Calculated properties

zinc-blende GaP [F-43m], interstitial Ta | r²SCAN with HSE06 band edges (remark: a lower state may be missing; spin-orbit coupling matters here, and is left out; less sure for a partly filled d or f shell) | transition level above valence band (+2/+1) 0.94 eV | transition level below conduction band (+2/+1) 1.32 eV | transition level above valence band (+1/0) 1.40 eV | transition level below conduction band (+1/0) 0.86 eV | transition level above valence band (0/-1) 1.86 eV | transition level below conduction band (0/-1) 0.40 eV
HfO2 [P42/nmc], interstitial F | HSE06 hybrid DFT (remark: a lower state may be missing; a charge may not be stable; the host's gap may be too narrow; this method missed its lab check) | transition level above valence band (+1/-1) 2.03 eV | transition level below conduction band (+1/-1) 4.28 eV
Si, interstitial C adjacent to a substitutional S dopant, total magnetization (μB): 1 for q = +1, 0 for q = 0 | r2SCAN meta-GGA (remark: the same atoms are lower as another defect; one charge would lose its carrier to a band; this method missed its lab check) | transition level above valence band (+1/0) -0.02 eV | transition level below conduction band (+1/0) 0.79 eV
an adatom of Ti on free-standing monolayer 1T-PtS2 | HSE06 hybrid DFT (remark: the same atoms are lower as another defect; such values missed their lab check) | transition level above valence band (+2/0) 0.50 eV | transition level below conduction band (+2/0) 2.19 eV | transition level relative to the vacuum level (+2/0) -6.52 eV
GeSi3 [P-4m2], Cd on Si's site, an ordered alloy, on the 2g site with 2 Si + 2 Ge neighbours at a mean 2.38 Å | HSE06 hybrid DFT (remark: a charge may not be stable; may be too deep; this method missed its lab check) | transition level above valence band (-1/-2) 0.74 eV | transition level below conduction band (-1/-2) 0.18 eV
hexagonal La2O3, interstitial Ru | DD-RSH-CAM (remark: a lower state may be missing; less sure for a partly filled d or f shell; r2SCAN misplaces the host's 4f levels; the host's gap may be too wide; this method missed its lab check) | transition level above valence band (+4/+3) 1.87 eV | transition level below conduction band (+4/+3) 4.42 eV | transition level above valence band (+3/+2) 2.33 eV | transition level below conduction band (+3/+2) 3.95 eV | transition level above valence band (+2/+1) 4.03 eV | transition level below conduction band (+2/+1) 2.26 eV
InGaZnO4 [P2/m], interstitial H adjacent to a Zn monovacancy, cation-ordered cell, M = 1 μB at charge 0, M = 0 μB at charge -1 | HSE06 hybrid DFT (remark: one charge is never the lowest (negative U)) | transition level above valence band (0/-1) 0.76 eV | transition level below conduction band (0/-1) 2.26 eV
monoclinic ZrO2 [P2_1/c], Ru-on-Zr substitution | r²SCAN with HSE06 band edges (remark: not converged with the cell's size; less sure for a partly filled d or f shell; the carriers may be the host's own; a charge may not be stable; the host's gap may be too narrow) | transition level above valence band (+3/+2) 0.36 eV | transition level below conduction band (+3/+2) 4.85 eV
c-BN, N monovacancy adjacent to a C-on-B substitution, minimum-energy configuration at every charge state | HSE06 hybrid DFT (remark: the pair may not be bound; not checked against measurements) | transition level above valence band (+2/+1) 2.53 eV | pressure coefficient of the transition level's height above the valence band (+2/+1) -9 meV/GPa | pressure coefficient of the transition level's depth below the conduction band (+2/+1) 12 meV/GPa
HfZrO4 [Cmmm], P on O's site, on the 4g site with 1 Hf + 2 Zr neighbours at a mean 2.10 Å | G0W0 from r²SCAN + r²SCAN relaxation energies (remark: an unsure finite-size correction; the host's gap may be too narrow; not converged with the cell's size; not checked against measurements) | transition level above valence band (+5/+3) 3.19 eV
Ni_Se defect in a free-standing 2H-WSe2 monolayer | dielectric-dependent range-separated hybrid r²SCAN (remark: such values missed their lab check) | transition level above valence band (+1/0) 0.12 eV | transition level below conduction band (+1/0) 2.45 eV | transition level relative to the vacuum level (+1/0) -5.64 eV | transition level above valence band (0/-1) 2.05 eV | transition level below conduction band (0/-1) 0.53 eV | transition level relative to the vacuum level (0/-1) -3.72 eV
N on O's site in amorphous In-Ga-Zn oxide (In:Ga:Zn = 3:2:1), at an O site originally bonded to Ga at 1.82 Å, Zn at 1.88 Å, In at 2.14 Å | r2SCAN meta-GGA (remark: a learned potential made the glass; not checked against measurements, and a related check on crystals missed; one site in one model) | transition level above valence band (+1/-1) 1.43 eV